First-principles data

| Compound | System | Functional | Remark | Result |
|---|---|---|---|---|
| gaseous SiMeCl | name: chloro(methyl)silicon | CCSD(T)//ωB97X-D3(BJ) | not checked against measurements | vertical ionization energy 9.05 eV; adiabatic ionization energy 8.63 eV; vertical electron affinity 0.64 eV; anion vertical detachment energy 1.00 eV |
| gaseous ZrCl3(OMe) | name: trichloro(methoxo)zirconium | PBE0-D3(BJ)//ωB97X-D3(BJ) | not checked against measurements | vertical ionization energy 10.86 eV; adiabatic ionization energy 10.37 eV; vertical electron affinity 0.24 eV; adiabatic electron affinity 0.98 eV; anion vertical detachment energy 1.87 eV |
| gaseous AuMe2 | name: dimethylgold | CCSD(T)//ωB97X-D3(BJ) | not checked against measurements | vertical ionization energy 8.26 eV; adiabatic ionization energy 7.34 eV; vertical electron affinity 1.79 eV; adiabatic electron affinity 2.79 eV; anion vertical detachment energy 3.37 eV |
| gaseous TaHF4 | name: tetrafluorohydridotantalum | r2SCAN-D4//ωB97X-D3(BJ) | not checked against measurements | vertical ionization energy 12.44 eV; adiabatic ionization energy (the cation is rearranged) 10.20 eV; vertical electron affinity 0.36 eV; adiabatic electron affinity 1.04 eV; anion vertical detachment energy 2.07 eV |
| gaseous GaMe(OMe)2 | name: dimethoxo(methyl)gallium | CCSD(T)//ωB97X-D3(BJ) | not checked against measurements | vertical ionization energy 9.95 eV; adiabatic ionization energy (the cation is rearranged) 8.64 eV; adiabatic electron affinity 0.28 eV; anion vertical detachment energy 1.43 eV |
| gaseous WO(OMe)2 | name: dimethoxooxotungsten | ωB97M-V//ωB97X-D3(BJ) | not checked against measurements | vertical ionization energy 7.52 eV; adiabatic ionization energy 7.33 eV; adiabatic electron affinity 0.49 eV |
| gaseous Li(MeCp) | name: (methylcyclopentadienyl)lithium | CCSD(T)//ωB97X-D3(BJ) | not checked against measurements | vertical ionization energy 7.72 eV; adiabatic ionization energy 7.30 eV |
| gaseous BH3(py) | name: trihydrido(pyridine)boron | r2SCAN-D4//ωB97X-D3(BJ) | not checked against measurements | vertical ionization energy 9.32 eV; adiabatic ionization energy 8.23 eV; vertical electron affinity 0.26 eV; adiabatic electron affinity 0.61 eV; anion vertical detachment energy 0.65 eV |
| gaseous Ru(CO)4(PMe3) | name: tetracarbonyl(trimethylphosphine)ruthenium | ωB97M-V//ωB97X-D3(BJ) | not checked against measurements | vertical ionization energy 7.58 eV; adiabatic ionization energy 6.57 eV |
| gaseous RuF(NH2) | name: amidofluororuthenium | B2GP-PLYP-D3(BJ)//ωB97X-D3(BJ) | not checked against measurements | vertical ionization energy 8.99 eV; vertical electron affinity 1.52 eV; adiabatic electron affinity 1.61 eV; anion vertical detachment energy 1.74 eV |
| gaseous CdMe | name: methylcadmium | PBE0-D3(BJ)//ωB97X-D3(BJ) | not checked against measurements | vertical ionization energy 7.10 eV; adiabatic ionization energy 7.06 eV; vertical electron affinity 0.77 eV; adiabatic electron affinity 0.87 eV; anion vertical detachment energy 0.90 eV |
| gaseous IF7 | name: iodine heptafluoride | CCSD(T)//ωB97X-D3(BJ) | not checked against measurements; a large triples correction | vertical ionization energy 14.39 eV |
| gaseous TaF5(PH3) | name: pentafluoro(phosphine)tantalum | r2SCAN-D4//ωB97X-D3(BJ) | not checked against measurements | vertical ionization energy 11.51 eV; adiabatic ionization energy (the cation is in loosely held pieces) 9.64 eV; vertical electron affinity 0.32 eV; adiabatic electron affinity 0.81 eV; anion vertical detachment energy 1.60 eV |
| gaseous BCl(OEt) | name: chloro(ethoxo)boron | ωB97M-V//ωB97X-D3(BJ) | not checked against measurements | vertical ionization energy 8.08 eV; adiabatic ionization energy 6.27 eV; vertical electron affinity 0.45 eV; adiabatic electron affinity (the anion is in loosely held pieces) 1.28 eV; anion vertical detachment energy (the anion is in loosely held pieces) 4.35 eV |
| gaseous AlMe2Br | name: bromodimethylaluminium | ωB97M-V//ωB97X-D3(BJ) | - | vertical ionization energy 9.98 eV; adiabatic ionization energy 9.44 eV |
| gaseous Te(NMe2) | name: (dimethylamido)tellurium | CCSD(T)//ωB97X-D3(BJ) | not checked against measurements | vertical ionization energy 7.39 eV; adiabatic ionization energy 7.34 eV; vertical electron affinity 1.18 eV; adiabatic electron affinity 1.68 eV; anion vertical detachment energy 1.80 eV |
| gaseous GaH(NH2)2 | name: diamidohydridogallium | PBE0-D3(BJ)//ωB97X-D3(BJ) | - | vertical ionization energy 8.82 eV |
| gaseous MnBr(CO)3 | name: bromotricarbonylmanganese | r2SCAN-D4//ωB97X-D3(BJ) | not checked against measurements; the double hybrid and the other functionals disagree | vertical ionization energy 9.26 eV |
| gaseous Y(SiH3)Cl2 | name: dichloro(silyl)yttrium | CCSD(T)//ωB97X-D3(BJ) | not checked against measurements | vertical ionization energy 8.99 eV; adiabatic ionization energy 8.22 eV; vertical electron affinity 1.42 eV; adiabatic electron affinity 1.61 eV; anion vertical detachment energy 1.74 eV |
| gaseous SiEt2Cl | name: chlorodiethylsilicon | PBE0-D3(BJ)//ωB97X-D3(BJ) | not checked against measurements | vertical ionization energy 7.66 eV; adiabatic ionization energy 6.56 eV; vertical electron affinity 0.69 eV; anion vertical detachment energy 2.09 eV |
| gaseous LaCp2 | name: bis(cyclopentadienyl)lanthanum | ωB97M-V//ωB97X-D3(BJ) | not checked against measurements | vertical ionization energy 4.50 eV; adiabatic ionization energy 4.52 eV |
| gaseous RuCpEt(CO)2 | name: dicarbonyl(cyclopentadienyl)(ethyl)ruthenium | B2GP-PLYP-D3(BJ)//ωB97X-D3(BJ) | not checked against measurements; an electronic state is unsure | vertical ionization energy 8.38 eV |
| gaseous SiH3(CH2Ph) | name: (benzyl)silane | B2GP-PLYP-D3(BJ)//ωB97X-D3(BJ) | not checked against measurements | vertical ionization energy 8.69 eV; adiabatic ionization energy 8.38 eV |
| gaseous La(SH) | name: (sulfanyl)lanthanum | ωB97M-V//ωB97X-D3(BJ) | not checked against measurements; spin-contaminated; not a one-electron transition, so may not be a spectrum's first strong band | vertical ionization energy 5.57 eV |
| gaseous TeH(NEtMe) | name: (ethylmethylamido)hydridotellurium | ωB97M-V//ωB97X-D3(BJ) | not checked against measurements | vertical ionization energy 8.27 eV; adiabatic electron affinity (the anion is in loosely held pieces) 0.70 eV; anion vertical detachment energy (the anion is in loosely held pieces) 2.30 eV |
| gaseous MnMe | name: methylmanganese | B2GP-PLYP-D3(BJ)//ωB97X-D3(BJ) | a ground state's spin is unsure | vertical ionization energy 6.67 eV |
| gaseous TiH4 | name: titanium tetrahydride | B2GP-PLYP-D3(BJ)//ωB97X-D3(BJ) | not checked against measurements; spin-contaminated | vertical ionization energy 11.49 eV |
| gaseous N2F2 | name: difluorodiazene | CCSD(T)//ωB97X-D3(BJ) | - | vertical ionization energy 13.88 eV; adiabatic ionization energy 12.71 eV |
| gaseous C3F6 | name: hexafluoropropene | PBE0-D3(BJ)//ωB97X-D3(BJ) | - | vertical ionization energy 10.86 eV; adiabatic ionization energy 10.21 eV |
| gaseous CF4 | name: carbon tetrafluoride | ωB97M-V//ωB97X-D3(BJ) | unsure, as CCSD(T) disagrees; may be wrong, to judge by measurements | vertical ionization energy 15.80 eV |
| gaseous GaH2(NEt2) | name: (diethylamido)dihydridogallium | r2SCAN-D4//ωB97X-D3(BJ) | this method's mean absolute error is over its lab check's limit | vertical ionization energy 7.97 eV |
| gaseous MoSF | name: fluorosulfidomolybdenum | B2GP-PLYP-D3(BJ)//ωB97X-D3(BJ) | not checked against measurements; spin-contaminated | vertical ionization energy 8.83 eV; adiabatic ionization energy 8.45 eV |